- monoclinic RuNiGeSi in #4, point defect Si_Ru (q = 0), pure-element reservoirs, 32-atom supercell: PET-OMAD-S (machine-learned potential) E_f 2.89 eV
- CsCrS2 in R-3m, (11-20) surface, 7.3 Å film: HSE06 net magnetic moment μ 0.75 Bohr magnetons per atom
- defect stannite ZnGa2S4: HSE06@PBE computed bandgap 3.07 eV
- wurtzite CdS (11-20) surface in #186, slab thickness = 8.4 Å: PBE computed minimum direct band gap 1.845 eV [measured: bulk CdS (greenockite, P63mc): band gap 2.4 eV]
- orthorhombic In3P2As (010) surface in #44, slab thickness = 12.8 Å: RPBE conduction band minimum below the vacuum level 4.13 eV
- rhombohedral ordered Na0.5Li0.5NbO3 in #146: SCAN (remark: doubtful: it includes the strain energy of another functional's geometry) formation energy from the elements -2.84 eV atom⁻¹
- omega-phase Ti (10-10) surface, slab thickness = 12.9 Å: LDA E_surf 2.39 J/m2 [measured: Ti (phase not stated): mean surface energy 1.7 J/m² (high temperature, printed temperature unit doubtful)]
- Janus SnSSe, two-dimensional structure, 2-layer: HSE06@PBE (remark: doubtful) VBM depth below vacuum 6.83 eV
- BaCu2As2 in I4/mmm, (100) surface, 8.4 Å film: PBEsol E_surf 0.73 J/m2
- scheelite-type PbWO4 in I41/a, (001) surface, 11.9 Å film: PBE (remark: doubtful: it includes the strain energy of another functional's geometry) E_surf 0.27 J/m2
- monoclinic ordered WS1.5Se0.5 in #12, point defect Fe_W (next to 4 S and 2 Se), 1 out of 8: r2SCAN+rVV10 total spin moment ms of the cell 2.005 μB, largest atomic spin magnetic moment 2.331 μB
- orthorhombic TiGeSi (010) surface in #43, slab thickness = 6.4 Å: WC WF 3.99 eV